First-principles data

compound  symmetry  case  functional  result
TaCr2  #227  (100) facet, spin polarization neglected  DFT-r2SCAN  surface energy 3.6 J/m²
Mg6ScZr5N12  #13  -  DFT-r2SCAN  density 4.96 g/cm³; energy above competing phases 39 meV/atom; cohesive energy 5.72 eV/atom; states at Fermi level 0.23 per eV per atom
VRe3C2  #194  -  DFT-PBEsol  density 15.72 g/cm³; energy above competing phases 71 meV/atom; states at Fermi level 0.50 per eV per atom
LiB4  P2/m  -  DFT-r2SCAN  net magnetic moment 0.0 μB per atom
Fe7Co16BeSn7P  #107  -  DFT-r2SCAN  volume 13 Å³ per atom
Sr2CdWO6  #14  -  DFT-HSE06  theoretical least direct gap 4.74 eV
BaAcSiO3N  #62  (210) facet  DFT-r2SCAN  surface energy 0.9 J/m²
Ir2In3  #164  -  r²SCAN+rVV10  theoretical band gap 0.0 eV